DFT results

Formula	Symmetry	Case	Functional	Remark	Classical electron capture barrier at charge -1 from the configuration coordinate diagram [eV]	Marcus barrier for conduction-band electron capture by the -1 charge state [eV]
monoclinic HfO2	P21/c	F on O's site next to a vacancy of O, on the O site with 4 Hf neighbours at a mean 2.20 Å and the O site with 3 Hf neighbours at a mean 2.08 Å, net spin 0 μB at charge -1 and 1 μB at charge -2	DD-r2SCAN	a lower electronic state was found; from an extrapolated curve; such barriers missed their lab check, and real ones can be far lower	0.03	0.03